Compound; Space group; System; Functional; Remark; Result
HfGe; Cmcm; -; r2SCAN meta-GGA; -; "average surface energy of the equilibrium crystal shape 1.113 J/m²; relative area of the most exposed facet family in the Wulff construction 74 %; flatness of the Wulff polyhedron 1.02; equilibrium crystal shape (ECS) elongation 1.01; particle sphericity from the Wulff construction 0.86; formation energy at a particle size of 5 nm -0.495 eV/atom"
Ag₂CuSr₃; Cmcm; -; r2SCAN+rVV10; -; "average surface energy of the equilibrium crystal shape 0.63 J/m²; relative area of the most exposed facet family in the Wulff construction 37 %; flatness of the Wulff polyhedron 1.251; equilibrium crystal shape (ECS) elongation 1.01; particle sphericity from the Wulff construction 0.92; formation energy at a particle size of 5 nm -0.015 eV/atom"
BiSn₂In; I-42d; -; DFT (PBEsol); with most of the surface rearranged; "average surface energy of the equilibrium crystal shape 0.308 J/m²; relative area of the most exposed facet family in the Wulff construction 93 %; flatness of the Wulff polyhedron 1.03; equilibrium crystal shape (ECS) elongation 1; particle sphericity from the Wulff construction 0.87; formation energy at a particle size of 5 nm 0.218 eV/atom"
BiSb2Te3; P-3m1; -; DFT-LDA; -; "average surface energy of the equilibrium crystal shape 0.286 J/m²; relative area of the most exposed facet family in the Wulff construction 56 %; flatness of the Wulff polyhedron 2.69; equilibrium crystal shape (ECS) elongation 1; particle sphericity from the Wulff construction 0.76; formation energy at a particle size of 5 nm -0.046 eV/atom"
SnLa₂Sb; R-3m; -; r2SCAN+rVV10; -; "average surface energy of the equilibrium crystal shape 0.66 J/m²; relative area of the most exposed facet family in the Wulff construction 77 %; flatness of the Wulff polyhedron 1; equilibrium crystal shape (ECS) elongation 1.14; particle sphericity from the Wulff construction 0.87; formation energy at a particle size of 5 nm -0.895 eV/atom"
Sr2Ga2GeO7; P-421m; -; r2SCAN+rVV10; -; "average surface energy of the equilibrium crystal shape 1.16 J/m²; flatness of the Wulff polyhedron 1.309; equilibrium crystal shape (ECS) elongation 1; formation energy at a particle size of 5 nm -2.412 eV/atom"
BiPt₂La₄; I-42d; -; r2SCAN meta-GGA; -; "average surface energy of the equilibrium crystal shape 0.76 J/m²; relative area of the most exposed facet family in the Wulff construction 39 %; flatness of the Wulff polyhedron 1; equilibrium crystal shape (ECS) elongation 1.07; particle sphericity from the Wulff construction 0.96; formation energy at a particle size of 5 nm -0.869 eV/atom"
Al₂MgSiN₄; Pmn2₁; -; r2SCAN meta-GGA; -; "average surface energy of the equilibrium crystal shape 2.43 J/m²; relative area of the most exposed facet family in the Wulff construction 34 %; flatness of the Wulff polyhedron 1.11; formation energy at a particle size of 5 nm -1.285 eV/atom"
ordered ZnTe₀.₂₅Se₀.₇₅; I-42m; -; r2SCAN+rVV10; -; "average surface energy of the equilibrium crystal shape 0.51 J/m²; relative area of the most exposed facet family in the Wulff construction 68 %; flatness of the Wulff polyhedron 1.01; equilibrium crystal shape (ECS) elongation 1; particle sphericity from the Wulff construction 0.90; formation energy at a particle size of 5 nm -0.641 eV/atom"
SnSc₃O; Pm-3m; -; r2SCAN+rVV10; -; "average surface energy of the equilibrium crystal shape 1.207 J/m²; relative area of the most exposed facet family in the Wulff construction 42 %; flatness of the Wulff polyhedron 1; equilibrium crystal shape (ECS) elongation 1; particle sphericity from the Wulff construction 0.95; formation energy at a particle size of 5 nm -1.497 eV/atom"
ScTiAs; I4/mmm; -; r2SCAN meta-GGA; -; "average surface energy of the equilibrium crystal shape 1.42 J/m²; flatness of the Wulff polyhedron 1.182; equilibrium crystal shape (ECS) elongation 1; particle sphericity from the Wulff construction 0.93; formation energy at a particle size of 5 nm -0.905 eV/atom"
Fe7Ni3; P4/mmm; -; r2SCAN meta-GGA; -; "average surface energy of the equilibrium crystal shape 2.48 J/m²; relative area of the most exposed facet family in the Wulff construction 40 %; flatness of the Wulff polyhedron 1; equilibrium crystal shape (ECS) elongation 1.03; particle sphericity from the Wulff construction 0.95; formation energy at a particle size of 5 nm 0.183 eV/atom"
Ga₂Co₃Mn₃; R3m; -; r2SCAN meta-GGA; -; "average surface energy of the equilibrium crystal shape 2.10 J/m²; flatness of the Wulff polyhedron 1; equilibrium crystal shape (ECS) elongation 1; particle sphericity from the Wulff construction 0.96; formation energy at a particle size of 5 nm -0.057 eV/atom"
InCu₂Sr₂; R-3m; -; r2SCAN+rVV10; -; "average surface energy of the equilibrium crystal shape 0.61 J/m²; relative area of the most exposed facet family in the Wulff construction 42 %; flatness of the Wulff polyhedron 2.027; equilibrium crystal shape (ECS) elongation 1; particle sphericity from the Wulff construction 0.86; formation energy at a particle size of 5 nm 0.003 eV/atom"
Sn₂IrLi; Fm-3m; -; r2SCAN meta-GGA; with most of the surface rearranged; "average surface energy of the equilibrium crystal shape 0.39 J/m²; flatness of the Wulff polyhedron 1; equilibrium crystal shape (ECS) elongation 1; particle sphericity from the Wulff construction 0.97; formation energy at a particle size of 5 nm -0.218 eV/atom"
Sn₃Te₂Se; P-3m1; -; DFT (PBEsol); -; "average surface energy of the equilibrium crystal shape 0.27 J/m²; flatness of the Wulff polyhedron 1.02; equilibrium crystal shape (ECS) elongation 1; particle sphericity from the Wulff construction 0.87; formation energy at a particle size of 5 nm -0.258 eV/atom"
InPtHo; P-62m; -; DFT (PBEsol); -; "average surface energy of the equilibrium crystal shape 1.32 J/m²; relative area of the most exposed facet family in the Wulff construction 47 %; flatness of the Wulff polyhedron 1.107; equilibrium crystal shape (ECS) elongation 1; particle sphericity from the Wulff construction 0.96; formation energy at a particle size of 5 nm -0.810 eV/atom"
NbB₃; C2/c; face: (1 1 5); r2SCAN meta-GGA; -; "average surface energy of the equilibrium crystal shape 2.05 J/m²; relative area of the most exposed facet family in the Wulff construction 33 %; flatness of the Wulff polyhedron 1.68; equilibrium crystal shape (ECS) elongation 1.06; particle sphericity from the Wulff construction 0.88; formation energy at a particle size of 5 nm -0.366 eV/atom"
Mo₃N₂; Fddd; -; r2SCAN+rVV10; -; "average surface energy of the equilibrium crystal shape 2.40 J/m²; relative area of the most exposed facet family in the Wulff construction 44 %; flatness of the Wulff polyhedron 1.2; equilibrium crystal shape (ECS) elongation 1.08; particle sphericity from the Wulff construction 0.91; formation energy at a particle size of 5 nm -0.224 eV/atom"
GaTiSi; Cmcm; -; DFT-LDA; -; "average surface energy of the equilibrium crystal shape 1.80 J/m²; relative area of the most exposed facet family in the Wulff construction 40 %; flatness of the Wulff polyhedron 1.093; equilibrium crystal shape (ECS) elongation 1.14; particle sphericity from the Wulff construction 0.94; formation energy at a particle size of 5 nm -0.382 eV/atom"
SnIrZr; P-62m; -; r2SCAN meta-GGA; -; "average surface energy of the equilibrium crystal shape 1.48 J/m²; relative area of the most exposed facet family in the Wulff construction 61 %; flatness of the Wulff polyhedron 1.2; equilibrium crystal shape (ECS) elongation 1; particle sphericity from the Wulff construction 0.94; formation energy at a particle size of 5 nm -0.587 eV/atom"
RuLaGe; P4/nmm; -; r2SCAN meta-GGA; -; "average surface energy of the equilibrium crystal shape 0.78 J/m²; relative area of the most exposed facet family in the Wulff construction 51 %; flatness of the Wulff polyhedron 2.62; equilibrium crystal shape (ECS) elongation 1; particle sphericity from the Wulff construction 0.80; formation energy at a particle size of 5 nm -0.580 eV/atom"
InZnAgSe₃; I-42d; -; r2SCAN+rVV10; -; "average surface energy of the equilibrium crystal shape 0.49 J/m²; relative area of the most exposed facet family in the Wulff construction 52 %; flatness of the Wulff polyhedron 1; equilibrium crystal shape (ECS) elongation 1.09; particle sphericity from the Wulff construction 0.918; formation energy at a particle size of 5 nm -0.490 eV/atom"
HgMgSi₂As₄; I-42m; -; r2SCAN+rVV10; with most of the surface rearranged; "average surface energy of the equilibrium crystal shape 0.65 J/m²; relative area of the most exposed facet family in the Wulff construction 47 %; flatness of the Wulff polyhedron 1; equilibrium crystal shape (ECS) elongation 1.04; particle sphericity from the Wulff construction 0.96; formation energy at a particle size of 5 nm -0.023 eV/atom"